## VSnS2Se2 (P3m1, trigonal), (0001) in-plane biaxial strain of +2%
DFT-LDA results
total magnetic moment per atom: 0.2 μB per atom

## Li3SrAlTe4 (P-43m), -2% biaxial strain in the (001) plane
DFT-LDA results
cell volume per atom: 29 Å³/atom

## Ca3SiSe (Imma), -1% biaxial strain in the (001) plane
DFT (r2SCAN) results
remark: without LO-TO splitting
top zone-centre optical mode: 288 cm^-1

## ordered GaP0.25As0.75 (Amm2, orthorhombic), (001) in-plane biaxial strain of +3%
DFT (PBEsol) results
remark: doubtful: the gap is so narrow that the bands may be inverted
directionally averaged hole effective mass (harmonic mean): 0.052 mₑ

## La3Sc (Imm2, orthorhombic), -2.4% uniaxial strain parallel to [010]
BLYP results
cell volume per atom: 36 Å³/atom

## CoAg2Cu (P-6m2, hexagonal), (0001) in-plane biaxial strain of +0.5%
WC results
density of electronic states g(E) within roughly 0.2 eV on either side of the Fermi level: 0.792 states/eV per atom
⟨v_F⟩: 4.095 10⁵ m/s
near-E_F spin polarization: -60.87 %
largest on-site spin moment: 1.901 μ_B

## calcite-type ScBO3 (R-3c, rhombohedral)
DFT (r2SCAN) results
frequency of the lowest Γ-point optical mode (negative values denote imaginary frequencies): 187.6 cm^-1

## LuYIn4Ga2 (Pmm2, orthorhombic), (001) in-plane biaxial strain of +1%
SevenNet-0 (machine-learned potential) results
cell volume per atom: 23 Å³/atom